formula & case & method & remark & result \\
\hline
intact O$_{2}$ molecule in the interstitial space of amorphous In–Ga–Zn oxide (In/Ga/Zn = 3/2/1) & at a site beside a void where it rests at charge 0 as a triplet O2 molecule, with O bonded to In at 2.63 Å, and O bonded to no metal & DFT (r2SCAN) & a learned potential made the glass; not checked against measurements, and a related check on crystals missed; one site in one model & effective correlation energy U_eff 0.67 eV \\
interstitial O in non-crystalline Ga-Zn oxide of metal ratio Ga:Zn = 1:1 & at a site where it rests at charge 0 as a peroxide ion, with O bonded to Ga at 1.91 Å, Zn at 2.00 Å, and O bonded to Ga at 1.89 Å, Zn at 2.32 Å & hybrid DFT (HSE06) & a learned potential made the glass; not checked against measurements, and a related check on crystals missed; a single hole may be bound too weakly; one site in one model; a lower form of another sort isn't counted & effective correlation energy U_eff -1.16 eV \\
N on O's site in amorphous InGaZnO4 of low density (4.75 g/cm³) & at an O site originally bonded to Zn at 1.95 Å, Zn at 2.00 Å, Zn at 2.05 Å, In at 2.06 Å & hybrid DFT (HSE06) & a learned potential made the glass; not checked against measurements, and a related check on crystals missed; a single hole may be bound too weakly; one site in one model & effective correlation energy U_eff -0.15 eV \\
nitrogen vacancy near the interface of (0001)-oriented Al$_{0.25}$Ga$_{0.75}$N with Al$_{2}$O$_{3}$ & 1.5 Å into the Al0.25Ga0.75N from interface 1, the Ga face, (0001), of Al0.25Ga0.75N against Al2O3, at a site bonded to 1 Al + 3 Ga & hybrid DFT (HSE06) & one site in one model; the defect moves or rebonds away from this site; this method missed its lab check & U_eff (q = 0) -0.84 eV \\
O interstitial in amorphous In-Ga-Zn-O (In:Ga:Zn = 5:1:6) & at a site where it rests at charge 0 as a peroxide ion, with O bonded to In at 2.24 Å, In at 2.31 Å, Zn at 2.42 Å, and O bonded to In at 2.20 Å, In at 2.31 Å, In at 2.35 Å & DD-PBE0 & a learned potential made the glass; not checked against measurements, and a related check on crystals missed; a single hole may be bound too weakly; one site in one model & effective correlation energy U_eff -1.25 eV \\
Si dangling bond back-bonded to three C atoms near the Al$_{2}$O$_{3}$/4H-SiC(0001) interface & 0.9 Å into the 4H-SiC from interface 1, the Si face, (0001), of 4H-SiC against Al2O3 & TASK & one site in one model; the same calculation in HSE06 failed its lab check & U_eff (q = 0) 0.99 eV \\
interstitial O in amorphous In-Ga oxide (In:Ga = 1:1) & at a site where it rests at charge 0 as a peroxide ion, with O bonded to Ga at 1.96 Å, Ga at 2.01 Å, and O bonded to Ga at 1.89 Å & hybrid DFT (HSE06) & a learned potential made the glass; not checked against measurements, and a related check on crystals missed; a single hole may be bound too weakly; one site in one model & effective correlation energy U_eff -0.56 eV \\
Si vacancy close to the interface of a Si$_{0.75}$Ge$_{0.25}$ epilayer pseudomorphically strained to Si(001) & 3.4 Å into the Si from interface 1, at a site bonded to 4 Si & HISS & one site in one model; a nearby site is lower; a lower state of another sort isn't counted; the same calculation in HSE06 missed its lab check & U_eff (q = +1) 0.29 eV; U_eff (q = 0) 0.40 eV; U_eff (q = -1) 0.33 eV \\